Simulation summary

Calculations on a free-standing Hf₀.₅Zr₀.₅O₂ slab (parent phase: monoclinic P21/c, orientation: (-111), cation layers: 6) (Hf and Zr in alternate planes, bare, doped with 1 Sr for Hf and 1 O vacancy per 44 Å² cell, dopants in the middle layers) with r2SCAN on r2SCAN+rVV10 geometries (remark: not checked against measurements) yield a dopant formation energy with rock-salt SrO as source and monoclinic HfO₂ as sink of 1.611 eV per Sr and an absolute change in vacuum-level offset upon doping of 0.10 eV.
Calculations on a slab model of the tetragonal ZrO₂ (101) surface (P42/nmc, free-standing, 6 cation layers) (indexed on a 3.6 × 3.6 × 5.2 Å cell, bare, doped with 1 Sr for Zr and 1 O vacancy per 45 Å² cell, dopants in the middle layers) with r2SCAN on r2SCAN+rVV10 geometries (remark: not checked against measurements; the doped film is only metastable) yield a dopant formation energy with rock-salt SrO as source and monoclinic ZrO₂ as sink of 0.116 eV per Sr and an absolute change in vacuum-level offset upon doping of 0.15 eV.